Relaxed structures from a DFT study of interstitial H near the interface of amorphous Al2O3 on bixbyite In2O3(001)

They can include metastable forms and reference structures, such as a clean host or a free molecule. Learned potentials proposed many of the starting structures, and made any amorphous part.

A periodic cell (Al44HIn48O138, charge +1), relaxed in r2SCAN:
231
Lattice="10.1571 0 0 0 10.1571 0 0 0 26.5713" pbc="T T T"
O 9.585 3.157 0.012
O 6.564 4.024 0.1
O 1.937 4.55 0.191
O 3.84 9.416 0.332
In 2.648 7.691 0.895
In 0.075 4.93 1.043
In 7.448 7.723 1.026
In 0.279 9.849 0.96
In 7.865 2.652 1.118
In 5.233 0.548 1.246
In 2.703 2.813 1.155
In 5.28 5.373 1.173
O 9.282 1.088 2.086
O 1.187 6.401 2.137
O 6.273 9.086 2.121
O 4.184 3.995 2.219
O 3.974 6.753 2.291
O 1.643 9.143 2.397
O 3.619 1.325 2.52
O 8.737 4.079 2.477
O 6.75 6.306 2.479
O 6.464 1.74 2.609
O 1.353 3.598 2.625
O 8.876 8.448 2.67
In 7.738 0.161 3.348
In 2.645 5.192 3.303
H 8.531 7.828 3.354
In 5.477 7.716 3.646
In 9.974 2.651 3.672
In 0.622 7.718 3.691
In 4.883 2.661 3.764
In 2.648 0.153 3.981
In 7.76 5.181 4.03
O 9.086 6.826 4.728
O 3.98 8.7 4.731
O 1.334 1.693 4.828
O 6.425 3.652 4.822
O 6.767 9.159 4.837
O 8.728 1.275 4.855
O 3.643 4.117 4.9
O 1.751 6.314 4.898
O 9.199 4.036 5.243
O 6.316 6.415 5.21
O 1.267 9.101 5.219
O 4.08 1.312 5.266
In 0.146 0.489 6.229
In 2.678 2.69 6.238
In 7.773 2.697 6.24
In 5.214 4.885 6.242
In 0.149 5.566 6.229
In 2.688 7.767 6.244
In 7.738 7.759 6.217
In 5.22 9.955 6.208
O 6.331 1.355 7.169
O 1.264 4.037 7.207
O 4.109 6.432 7.2
O 9.174 9.108 7.157
O 8.732 6.351 7.528
O 3.646 9.205 7.542
O 1.712 1.268 7.579
O 9.115 1.724 7.634
O 6.798 4.127 7.555
O 1.333 6.807 7.641
O 6.406 8.742 7.614
O 4.023 3.655 7.666
In 7.747 0.163 8.404
In 2.686 5.237 8.446
In 0.496 2.698 8.774
In 5.573 2.705 8.784
In 4.867 7.795 8.767
In 9.953 7.789 8.761
In 2.681 0.171 9.114
In 7.77 5.251 9.095
O 6.426 6.833 9.835
O 6.796 1.289 9.934
O 4.013 1.743 9.93
O 9.117 3.672 9.866
O 1.333 8.763 9.88
O 8.728 9.217 9.927
O 1.713 4.13 9.986
O 3.638 6.388 9.965
O 6.368 4.074 10.304
O 9.198 6.44 10.316
O 4.093 9.16 10.315
O 1.254 1.37 10.355
In 5.195 0.545 11.33
In 7.794 2.725 11.282
In 0.145 4.892 11.309
In 5.259 5.621 11.292
In 2.683 7.832 11.304
In 7.734 7.802 11.285
In 0.122 10.004 11.308
In 2.679 2.692 11.355
O 4.137 4.054 12.173
O 6.289 9.148 12.226
O 1.239 6.446 12.336
O 9.188 1.388 12.374
O 6.424 1.833 12.62
O 8.764 4.136 12.65
O 6.813 6.379 12.612
O 9.102 8.775 12.644
O 4.034 6.896 12.686
O 1.688 9.209 12.659
O 3.625 1.33 12.849
O 1.369 3.669 12.766
In 7.68 0.155 13.422
In 2.738 5.293 13.393
In 4.936 2.779 13.84
In 0.414 7.754 13.809
In 9.994 2.755 13.934
In 5.512 7.774 13.935
In 7.892 5.337 14.168
In 2.552 0.1 14.281
O 3.895 4.336 14.829
O 8.938 7.005 14.898
O 6.979 8.992 14.871
O 4.156 9.091 15.007
O 1.075 1.456 15.104
O 6.736 3.605 15.065
O 8.688 1.152 15.194
O 5.808 1.294 15.177
O 2.117 6.322 15.238
O 6.127 6.189 15.265
O 9.372 4.194 15.371
O 1.112 8.946 15.438
Al 7.265 2.036 15.78
Al 7.996 8.105 15.934
Al 4.773 0.212 16.066
Al 10.14 0.209 16.102
Al 6.006 4.752 16.229
O 3.348 1.225 16.308
Al 3.1 4.992 16.294
O 1.65 3.932 16.453
Al 1.723 7.373 16.656
Al 1.912 2.139 16.763
Al 0.092 4.814 16.757
O 9.128 9.088 16.917
O 4.642 4.108 17.155
O 0.189 6.543 17.249
O 7.04 7.651 17.34
O 7.463 4.897 17.365
O 0.609 1.124 17.547
O 7.339 2.109 17.546
O 5.645 10.001 17.52
O 3.045 6.268 17.584
O 1.444 8.589 17.986
Al 9.848 8.133 18.329
Al 8.021 3.523 18.41
O 9.793 3.992 18.374
Al 7.458 6.327 18.373
O 2.422 2.818 18.529
Al 5.87 8.446 18.466
Al 4.147 3.232 18.592
Al 6.542 0.878 18.7
O 4.191 8.232 18.947
O 5.945 6.506 19.229
Al 0.728 0.714 19.28
Al 3.803 6.424 19.286
Al 2.582 8.768 19.294
O 5.012 1.839 19.387
O 8.768 6.969 19.415
Al 1.089 3.591 19.469
O 6.831 9.432 19.566
O 9.734 9.516 19.627
O 6.91 3.932 19.701
O 4.201 4.589 19.706
O 2.427 0.29 19.782
O 7.709 1.46 20.031
O 2.194 7.257 20.102
O 0.27 2.179 20.206
O 1.812 4.719 20.629
Al 5.898 5.286 20.593
Al 8.217 9.865 20.656
Al 3.934 1.016 20.767
Al 6.488 2.569 20.902
O 4.375 6.349 21.194
Al 8.494 6.825 21.218
Al 1.549 6.315 21.428
O 3.092 2.434 21.54
Al 3.618 4.234 21.489
Al 9.299 2.287 21.624
O 5.553 1.207 21.73
O 7.25 5.722 21.692
O 5.434 3.932 21.777
O 7.851 8.4 21.798
O 3.73 9.489 21.765
O 9.993 6.177 21.936
O 9.139 0.548 22.041
O 7.776 2.987 22.078
Al 3.993 7.73 22.202
O 0.203 3.399 22.572
O 2.344 7.312 22.731
Al 1.888 2.82 22.91
O 1.46 0.946 22.963
Al 6.9 4.229 23.059
O 2.792 4.492 23.071
Al 2.916 10.151 23.176
Al 9.933 4.99 23.348
Al 6.92 8.288 23.349
Al 10.136 0.047 23.402
Al 5.72 1.17 23.474
O 5.196 7.744 23.519
O 0.086 8.538 23.949
O 6.882 10.003 24.006
O 4.094 0.897 24.115
O 8.412 4.681 24.119
O 6.159 2.716 24.154
O 6.09 5.372 24.154
Al 1.732 7.641 24.443
O 0.838 5.873 24.499
O 7.92 7.369 24.455
O 2.497 9.286 24.604
O 1.682 3.037 24.685
O 9.473 0.993 24.813
Al 4.828 6.363 24.875
Al 2.4 4.802 25.021
Al 7.476 5.748 25.247
O 3.116 6.768 25.329
Al 7.904 0.311 25.401
Al 9.443 7.723 25.396
Al 0.446 2.198 25.578
Al 5.321 3.234 25.604
O 4.194 4.603 25.565
Al 3.226 0.414 25.716
O 6.002 6.742 26.271
O 0.865 8.054 26.325
O 4.23 1.964 26.422
O 8.612 9.111 26.366
O 1.595 1.112 26.515
O 6.914 1.146 26.525
O 8.774 6.308 26.534

A periodic cell (Al44HIn48O138, charge +1), relaxed in r2SCAN:
231
Lattice="10.1571 0 0 0 10.1571 0 0 0 26.5713" pbc="T T T"
O 1.553 1.089 0.029
O 2.111 4.411 0.125
O 6.524 3.983 0.199
In 0.317 5.315 0.317
O 3.893 9.469 0.318
In 2.721 7.771 0.91
In 7.944 2.687 1.09
In 7.568 7.738 1.14
In 0.197 9.811 1.093
In 5.286 0.577 1.249
In 5.305 5.392 1.209
In 2.659 2.74 1.269
O 1.177 6.366 2.005
O 9.307 1.246 2.099
O 6.295 9.088 2.126
O 4.169 3.998 2.229
O 4.001 6.763 2.304
H 9.678 4.377 2.408
O 9.064 8.635 2.442
O 1.721 9.106 2.382
O 8.742 4.127 2.539
O 6.783 6.292 2.51
O 3.655 1.298 2.552
O 6.522 1.745 2.611
O 1.308 3.585 2.693
In 7.801 0.106 3.332
In 2.616 5.192 3.272
In 0.479 7.69 3.597
In 5.507 7.723 3.659
In 10.021 2.552 3.772
In 4.913 2.661 3.765
In 2.679 0.096 3.995
In 7.753 5.237 4.125
O 4.001 8.684 4.748
O 6.448 3.659 4.826
O 1.712 6.323 4.821
O 9.1 6.789 4.79
O 6.782 9.157 4.843
O 8.749 1.208 4.89
O 1.387 1.627 4.869
O 3.646 4.112 4.902
O 9.21 3.994 5.247
O 6.298 6.428 5.25
O 1.237 9.056 5.176
O 4.115 1.305 5.271
In 2.707 2.674 6.246
In 7.779 2.67 6.249
In 0.159 5.556 6.22
In 2.665 7.743 6.202
In 7.756 7.768 6.222
In 5.23 9.941 6.218
In 0.178 0.433 6.261
In 5.204 4.873 6.25
O 6.34 1.344 7.184
O 1.273 4.023 7.199
O 4.088 6.42 7.192
O 9.184 9.088 7.189
O 8.732 6.335 7.54
O 3.633 9.183 7.532
O 1.726 1.259 7.593
O 9.127 1.701 7.643
O 6.8 4.112 7.555
O 1.332 6.794 7.626
O 6.41 8.735 7.624
O 4.028 3.646 7.682
In 7.752 0.152 8.418
In 2.681 5.23 8.443
In 0.5 2.69 8.773
In 5.579 2.695 8.791
In 4.858 7.781 8.754
In 9.956 7.763 8.771
In 2.688 0.154 9.116
In 7.767 5.242 9.096
O 6.42 6.826 9.835
O 6.799 1.28 9.945
O 4.017 1.733 9.935
O 9.119 3.663 9.867
O 1.332 8.748 9.883
O 8.729 9.204 9.939
O 1.711 4.122 9.986
O 3.634 6.379 9.965
O 6.369 4.067 10.309
O 9.194 6.429 10.329
O 4.096 9.149 10.315
O 1.257 1.359 10.36
In 5.195 0.538 11.333
In 7.796 2.72 11.284
In 0.145 4.884 11.31
In 5.257 5.617 11.289
In 2.683 7.824 11.304
In 7.729 7.795 11.287
In 0.121 9.997 11.309
In 2.679 2.685 11.354
O 4.135 4.05 12.174
O 6.287 9.143 12.232
O 1.237 6.44 12.341
O 9.19 1.383 12.377
O 6.425 1.83 12.625
O 6.808 6.375 12.615
O 9.099 8.771 12.65
O 8.764 4.132 12.653
O 4.033 6.892 12.688
O 1.687 9.202 12.661
O 1.37 3.664 12.768
O 3.625 1.328 12.851
In 7.681 0.152 13.423
In 2.736 5.29 13.393
In 4.934 2.782 13.838
In 0.413 7.752 13.81
In 9.992 2.754 13.933
In 5.509 7.777 13.934
In 7.892 5.338 14.166
In 2.549 0.099 14.277
O 3.896 4.342 14.831
O 8.938 7.003 14.902
O 6.977 8.994 14.876
O 4.154 9.096 15.007
O 1.074 1.455 15.102
O 6.733 3.614 15.066
O 8.687 1.155 15.195
O 5.807 1.302 15.179
O 2.12 6.327 15.244
O 6.13 6.203 15.273
O 9.366 4.19 15.374
O 1.112 8.945 15.444
Al 7.266 2.045 15.774
Al 7.993 8.103 15.936
Al 4.769 0.221 16.061
Al 10.137 0.212 16.099
Al 6.005 4.763 16.229
O 3.348 1.237 16.31
Al 3.097 5.001 16.294
O 1.647 3.938 16.449
Al 1.718 7.379 16.657
Al 1.907 2.146 16.756
Al 0.088 4.819 16.754
O 9.127 9.09 16.916
O 4.64 4.12 17.155
O 0.183 6.547 17.249
O 7.461 4.91 17.369
O 7.045 7.659 17.353
O 0.607 1.129 17.543
O 7.339 2.118 17.542
O 5.638 10.008 17.515
O 3.034 6.27 17.598
O 1.441 8.583 17.999
Al 9.844 8.138 18.329
Al 8.017 3.533 18.405
O 9.788 4.001 18.374
Al 7.458 6.335 18.387
O 2.415 2.83 18.525
Al 5.865 8.459 18.462
Al 4.141 3.236 18.583
Al 6.536 0.894 18.69
O 4.187 8.236 18.952
O 5.937 6.514 19.233
Al 0.729 0.725 19.274
Al 3.807 6.429 19.288
Al 2.578 8.772 19.304
O 5.011 1.845 19.373
O 8.776 6.973 19.43
Al 1.086 3.604 19.464
O 6.825 9.454 19.556
O 9.732 9.528 19.62
O 6.902 3.938 19.695
O 4.194 4.594 19.699
O 2.429 0.299 19.767
O 7.711 1.481 20.031
O 0.267 2.191 20.202
O 2.197 7.285 20.154
O 1.8 4.734 20.636
Al 5.896 5.292 20.591
Al 8.215 9.875 20.638
Al 3.926 1.012 20.747
Al 6.478 2.583 20.897
O 4.363 6.34 21.206
Al 8.502 6.835 21.238
O 3.087 2.438 21.489
Al 3.613 4.23 21.467
Al 1.549 6.322 21.46
Al 9.265 2.287 21.598
O 5.536 1.224 21.718
O 7.26 5.72 21.67
O 5.425 3.941 21.773
O 7.835 8.42 21.767
O 3.716 9.479 21.761
O 9.121 0.557 22.029
O 10.001 6.18 21.992
O 7.759 3.002 22.086
Al 3.973 7.725 22.207
O 0.19 3.365 22.581
O 2.35 7.269 22.811
O 1.474 0.908 22.863
Al 1.876 2.753 22.851
Al 6.884 4.26 23.06
O 2.782 4.431 23.053
Al 2.93 10.146 23.186
Al 6.873 8.382 23.298
Al 10.148 0.075 23.368
Al 9.939 4.944 23.358
Al 5.702 1.233 23.46
O 5.173 7.815 23.515
O 0.115 8.562 23.901
O 6.874 10.082 23.967
O 4.089 0.929 24.107
O 8.399 4.746 24.118
O 6.098 5.479 24.086
O 6.156 2.768 24.163
O 7.906 7.488 24.375
Al 1.772 7.678 24.537
O 1.754 2.881 24.647
O 0.892 5.667 24.602
O 2.47 9.35 24.642
O 9.491 1.047 24.774
Al 2.511 4.595 24.927
Al 4.838 6.402 24.903
Al 7.459 5.905 25.153
Al 9.387 7.902 25.327
Al 7.901 0.393 25.353
O 3.176 6.867 25.423
O 4.263 4.616 25.456
Al 0.472 2.19 25.616
Al 3.224 0.474 25.738
Al 5.338 3.216 25.656
O 0.846 7.933 26.247
O 6.061 6.744 26.277
O 8.603 9.208 26.314
O 4.208 1.982 26.442
O 8.752 6.424 26.418
O 6.926 1.226 26.489
O 9.651 3.307 26.533

A periodic cell (Al44HIn48O138, charge +1), relaxed in r2SCAN:
231
Lattice="10.1571 0 0 0 10.1571 0 0 0 26.5713" pbc="T T T"
O 9.596 3.176 -0.001
O 6.524 3.95 0.212
O 2.014 4.523 0.184
O 3.858 9.412 0.333
In 0.153 5 0.888
In 2.641 7.733 0.922
In 7.884 2.577 1.088
In 5.205 5.381 1.133
In 7.55 7.735 1.117
In 0.195 9.791 1.068
In 2.67 2.77 1.188
In 5.241 0.531 1.261
H 7.912 4.957 1.813
O 9.296 1.248 2.127
O 1.173 6.413 2.11
O 6.276 9.064 2.139
O 4.129 4 2.234
O 8.578 4.397 2.26
O 3.969 6.758 2.294
O 1.694 9.132 2.412
O 3.621 1.318 2.537
O 6.735 6.262 2.475
O 9.04 8.64 2.453
O 6.494 1.708 2.622
O 1.242 3.628 2.597
In 7.793 0.083 3.345
In 2.604 5.206 3.299
In 0.457 7.732 3.64
In 5.475 7.714 3.643
In 10.042 2.562 3.729
In 4.888 2.66 3.751
In 2.666 0.105 3.989
In 7.724 5.256 4.141
O 3.983 8.685 4.747
O 6.426 3.661 4.815
O 9.075 6.801 4.805
O 8.75 1.225 4.877
O 1.382 1.653 4.853
O 3.624 4.111 4.901
O 1.7 6.33 4.86
O 6.763 9.153 4.852
O 9.2 4 5.132
O 6.271 6.435 5.243
O 1.23 9.077 5.204
O 4.101 1.307 5.266
In 7.764 2.666 6.22
In 0.145 5.557 6.212
In 2.654 7.751 6.218
In 7.735 7.775 6.232
In 5.215 9.941 6.215
In 0.162 0.453 6.259
In 2.696 2.673 6.25
In 5.186 4.875 6.251
O 6.33 1.346 7.174
O 1.244 4.022 7.187
O 4.078 6.421 7.197
O 9.17 9.097 7.189
O 6.798 4.111 7.535
O 8.72 6.328 7.532
O 3.625 9.188 7.536
O 1.712 1.263 7.59
O 9.112 1.72 7.628
O 1.318 6.793 7.638
O 6.396 8.74 7.63
O 4.014 3.649 7.68
In 7.743 0.158 8.417
In 2.665 5.235 8.445
In 0.488 2.692 8.775
In 5.571 2.694 8.785
In 4.849 7.783 8.762
In 9.945 7.767 8.773
In 2.676 0.156 9.119
In 7.759 5.239 9.093
O 6.413 6.824 9.834
O 6.791 1.283 9.94
O 4.009 1.732 9.93
O 9.109 3.663 9.868
O 1.325 8.751 9.883
O 8.72 9.207 9.938
O 1.701 4.121 9.98
O 3.625 6.378 9.966
O 6.36 4.066 10.298
O 9.186 6.429 10.324
O 4.087 9.15 10.317
O 1.248 1.361 10.357
In 5.187 0.537 11.334
In 7.788 2.72 11.286
In 0.137 4.884 11.312
In 5.251 5.615 11.29
In 2.676 7.824 11.308
In 7.723 7.794 11.289
In 0.115 9.996 11.312
In 2.673 2.684 11.353
O 4.13 4.047 12.17
O 6.281 9.142 12.23
O 1.231 6.438 12.339
O 9.182 1.382 12.377
O 6.418 1.828 12.621
O 6.804 6.371 12.613
O 9.095 8.768 12.648
O 8.757 4.13 12.653
O 4.029 6.889 12.688
O 1.683 9.204 12.659
O 3.62 1.325 12.848
O 1.362 3.662 12.762
In 7.674 0.15 13.425
In 2.731 5.286 13.394
In 4.931 2.775 13.842
In 0.409 7.75 13.812
In 9.989 2.751 13.937
In 5.505 7.768 13.938
In 7.888 5.333 14.171
In 2.547 0.096 14.281
O 3.887 4.326 14.827
O 8.935 7 14.901
O 6.975 8.986 14.873
O 4.152 9.09 15.008
O 1.073 1.455 15.105
O 6.734 3.604 15.068
O 8.686 1.15 15.195
O 5.807 1.292 15.175
O 2.123 6.322 15.239
O 6.121 6.185 15.269
O 9.372 4.192 15.374
O 1.109 8.945 15.436
Al 7.264 2.035 15.78
Al 7.996 8.104 15.935
Al 4.769 0.213 16.064
Al 10.14 0.209 16.103
Al 6.011 4.75 16.237
O 3.347 1.227 16.308
Al 3.102 4.99 16.295
O 1.65 3.932 16.453
Al 1.728 7.37 16.657
Al 1.911 2.142 16.764
Al 0.092 4.813 16.76
O 9.128 9.087 16.915
O 4.642 4.107 17.156
O 0.192 6.543 17.247
O 7.042 7.648 17.341
O 7.468 4.896 17.369
O 0.609 1.126 17.548
O 7.339 2.112 17.546
O 5.645 10.002 17.515
O 3.048 6.265 17.588
O 1.448 8.589 17.983
Al 9.852 8.135 18.327
Al 8.026 3.521 18.415
O 9.798 3.996 18.382
Al 7.461 6.328 18.377
O 2.42 2.825 18.532
Al 5.873 8.45 18.461
Al 4.146 3.232 18.594
Al 6.537 0.884 18.698
O 4.196 8.233 18.945
O 5.945 6.504 19.228
Al 0.732 0.722 19.282
Al 3.813 6.424 19.287
Al 2.586 8.77 19.29
O 5.009 1.836 19.38
O 8.775 6.97 19.414
Al 1.096 3.599 19.481
O 6.834 9.438 19.558
O 9.739 9.52 19.62
O 6.915 3.933 19.705
O 4.205 4.587 19.711
O 2.43 0.291 19.779
O 7.709 1.466 20.027
O 2.198 7.264 20.105
O 0.274 2.186 20.212
Al 5.903 5.287 20.597
Al 8.224 9.873 20.643
O 1.82 4.724 20.652
Al 3.934 1.018 20.765
Al 6.499 2.574 20.908
O 4.38 6.348 21.197
Al 8.502 6.828 21.218
Al 1.548 6.329 21.429
O 3.094 2.435 21.534
Al 3.626 4.23 21.497
Al 9.313 2.291 21.637
O 5.551 1.22 21.728
O 7.257 5.726 21.688
O 5.445 3.934 21.784
O 7.856 8.41 21.775
O 3.736 9.486 21.766
O 9.998 6.178 21.944
O 9.149 0.55 22.03
O 7.785 2.989 22.09
Al 3.995 7.728 22.203
O 0.223 3.393 22.59
O 2.353 7.297 22.743
Al 1.908 2.8 22.927
O 1.475 0.934 22.952
Al 6.906 4.233 23.07
O 2.835 4.454 23.102
Al 2.928 10.141 23.184
Al 6.917 8.318 23.316
Al 10.148 0.049 23.388
Al 9.95 4.984 23.354
Al 5.708 1.192 23.471
O 5.204 7.762 23.514
O 0.113 8.541 23.925
O 6.876 10.025 23.966
O 4.089 0.91 24.121
O 8.42 4.707 24.12
O 6.105 5.401 24.142
O 6.163 2.727 24.176
O 7.941 7.412 24.406
O 0.879 5.826 24.507
Al 1.75 7.628 24.47
O 2.513 9.279 24.613
O 1.709 2.992 24.706
O 9.468 1.01 24.782
Al 4.858 6.391 24.882
Al 2.454 4.774 25.004
Al 7.493 5.835 25.197
O 3.147 6.759 25.332
Al 7.899 0.315 25.357
Al 9.446 7.783 25.373
Al 0.454 2.167 25.592
O 4.247 4.605 25.588
Al 3.214 0.412 25.733
Al 5.329 3.199 25.65
O 6.059 6.741 26.273
O 0.875 8.024 26.297
O 8.606 9.134 26.311
O 4.212 1.946 26.442
O 6.899 1.118 26.5
O 8.787 6.333 26.498
O 1.561 1.074 26.562

A periodic cell (Al44HIn48O138, charge +1), relaxed in r2SCAN:
231
Lattice="10.1571 0 0 0 10.1571 0 0 0 26.5713" pbc="T T T"
O 9.598 3.149 0.018
O 6.565 4.034 0.113
O 2.01 4.451 0.177
O 8.564 6.001 0.231
O 3.858 9.412 0.336
H 8.099 5.464 0.906
In 2.635 7.717 0.908
In 0.23 4.807 1.131
In 7.5 7.82 1.114
In 0.191 9.828 1.114
In 7.873 2.654 1.165
In 2.735 2.76 1.214
In 5.257 5.403 1.178
In 5.239 0.552 1.265
O 9.294 1.225 2.136
O 1.209 6.407 2.104
O 4.203 3.996 2.236
O 6.254 9.104 2.16
O 3.982 6.765 2.306
O 9.034 8.632 2.427
O 1.701 9.114 2.393
O 3.635 1.312 2.548
O 8.739 4.141 2.469
O 6.758 6.31 2.463
O 6.483 1.719 2.631
O 1.373 3.61 2.663
In 2.676 5.231 3.337
In 7.801 0.109 3.362
In 0.461 7.726 3.636
In 9.972 2.664 3.719
In 5.488 7.721 3.67
In 4.908 2.658 3.786
In 2.644 0.127 3.997
In 7.765 5.222 4.05
O 3.982 8.702 4.748
O 1.344 1.692 4.833
O 6.438 3.669 4.828
O 9.086 6.801 4.785
O 8.73 1.261 4.885
O 3.65 4.123 4.912
O 1.711 6.343 4.864
O 6.769 9.164 4.853
O 9.195 4.029 5.249
O 6.304 6.423 5.219
O 1.224 9.095 5.188
O 4.082 1.314 5.275
In 0.148 0.483 6.239
In 2.679 2.691 6.244
In 7.768 2.694 6.249
In 0.143 5.577 6.23
In 2.655 7.769 6.22
In 7.744 7.769 6.218
In 5.215 9.954 6.219
In 5.214 4.891 6.255
O 6.325 1.358 7.18
O 1.26 4.042 7.205
O 4.09 6.437 7.192
O 9.172 9.111 7.175
O 8.722 6.355 7.547
O 3.626 9.201 7.539
O 1.709 1.273 7.584
O 9.111 1.725 7.647
O 6.795 4.128 7.563
O 1.325 6.813 7.642
O 6.4 8.743 7.622
O 4.019 3.659 7.675
In 7.743 0.164 8.411
In 2.677 5.243 8.443
In 0.492 2.704 8.775
In 5.569 2.708 8.791
In 4.854 7.793 8.759
In 9.945 7.788 8.769
In 2.676 0.17 9.115
In 7.764 5.255 9.104
O 6.416 6.837 9.84
O 6.792 1.292 9.942
O 4.01 1.743 9.935
O 9.115 3.677 9.873
O 1.327 8.764 9.887
O 8.721 9.22 9.938
O 1.709 4.134 9.988
O 3.631 6.389 9.967
O 6.365 4.076 10.312
O 9.193 6.444 10.331
O 4.089 9.161 10.316
O 1.251 1.373 10.359
In 5.192 0.545 11.331
In 7.792 2.728 11.285
In 0.143 4.896 11.313
In 5.254 5.626 11.293
In 2.68 7.834 11.305
In 7.727 7.806 11.289
In 0.118 10.008 11.31
In 2.676 2.695 11.355
O 4.134 4.057 12.177
O 6.284 9.151 12.233
O 1.238 6.448 12.344
O 9.187 1.391 12.379
O 6.424 1.835 12.625
O 6.809 6.383 12.617
O 9.098 8.78 12.65
O 8.764 4.139 12.656
O 4.032 6.9 12.69
O 1.686 9.212 12.663
O 1.37 3.671 12.771
O 3.625 1.333 12.853
In 7.678 0.158 13.425
In 2.738 5.296 13.397
In 4.936 2.782 13.841
In 0.412 7.761 13.809
In 9.995 2.757 13.935
In 5.512 7.778 13.937
In 7.894 5.342 14.169
In 2.556 0.101 14.281
O 3.901 4.342 14.834
O 8.941 7.009 14.903
O 6.979 8.998 14.878
O 4.157 9.093 15.014
O 1.08 1.458 15.106
O 6.739 3.611 15.065
O 8.692 1.157 15.197
O 5.81 1.299 15.183
O 2.124 6.324 15.247
O 6.131 6.199 15.274
O 9.374 4.196 15.375
O 1.116 8.946 15.444
Al 7.269 2.043 15.778
Al 7.999 8.11 15.936
Al 4.777 0.215 16.07
Al 10.144 0.214 16.102
Al 6.008 4.758 16.228
O 3.354 1.229 16.316
Al 3.103 4.998 16.297
O 1.654 3.935 16.456
Al 1.724 7.38 16.657
Al 1.916 2.143 16.761
Al 0.097 4.82 16.756
O 9.132 9.094 16.92
O 4.647 4.115 17.158
O 0.189 6.549 17.252
O 7.052 7.657 17.35
O 7.468 4.902 17.365
O 0.615 1.126 17.548
O 7.343 2.114 17.545
O 5.649 9.999 17.526
O 3.042 6.268 17.596
O 1.448 8.589 17.997
Al 9.85 8.138 18.331
Al 8.026 3.528 18.405
O 9.798 4.002 18.377
Al 7.469 6.33 18.376
O 2.429 2.823 18.529
Al 5.875 8.444 18.473
Al 4.153 3.233 18.59
Al 6.546 0.881 18.698
O 4.196 8.228 18.954
O 5.958 6.512 19.234
Al 0.736 0.717 19.278
Al 3.806 6.423 19.291
Al 2.586 8.765 19.304
O 5.021 1.842 19.387
O 8.777 6.973 19.425
Al 1.102 3.602 19.465
O 6.831 9.434 19.578
O 9.735 9.521 19.63
O 6.919 3.938 19.7
O 4.209 4.591 19.706
O 2.433 0.288 19.787
O 7.711 1.469 20.025
O 2.201 7.263 20.127
O 0.278 2.189 20.195
O 1.822 4.723 20.642
Al 5.908 5.288 20.592
Al 8.217 9.868 20.656
Al 3.935 1.011 20.764
Al 6.486 2.571 20.897
O 4.393 6.344 21.2
Al 8.508 6.824 21.224
Al 1.557 6.316 21.448
O 3.102 2.436 21.512
Al 3.63 4.225 21.485
Al 9.292 2.313 21.591
O 5.552 1.207 21.728
O 7.26 5.724 21.697
O 5.444 3.932 21.776
O 7.868 8.395 21.83
O 3.741 9.47 21.774
O 9.126 0.582 22.012
O 10.001 6.173 21.957
O 7.775 2.999 22.074
Al 4.021 7.719 22.212
O 0.211 3.387 22.57
O 2.384 7.276 22.765
O 1.494 0.938 22.91
Al 1.902 2.795 22.89
Al 6.901 4.236 23.052
O 2.827 4.44 23.081
Al 2.917 10.111 23.189
Al 10.149 0.12 23.341
Al 9.944 4.968 23.361
Al 6.945 8.272 23.384
Al 5.701 1.164 23.468
O 5.22 7.748 23.539
O 0.113 8.6 23.802
O 6.885 10.005 24
O 4.088 0.869 24.125
O 8.415 4.681 24.133
O 6.095 5.396 24.134
O 6.161 2.705 24.16
O 0.911 5.793 24.48
O 7.987 7.34 24.53
Al 1.765 7.582 24.479
O 2.472 9.269 24.625
O 1.706 2.96 24.675
O 9.477 1.028 24.768
Al 4.836 6.369 24.902
Al 2.427 4.708 24.998
Al 9.465 8.026 25.242
Al 7.443 5.714 25.259
Al 7.885 0.414 25.365
O 3.149 6.793 25.404
O 4.225 4.598 25.54
Al 0.468 2.167 25.611
Al 5.331 3.209 25.627
Al 3.206 0.399 25.735
O 0.781 7.966 26.24
O 6.038 6.752 26.275
O 8.573 9.184 26.297
O 4.226 1.951 26.429
O 6.901 1.2 26.523
O 1.568 1.06 26.563
